1. marcasite-type ruthenium diantimonide: r2SCAN bulk modulus 126 GPa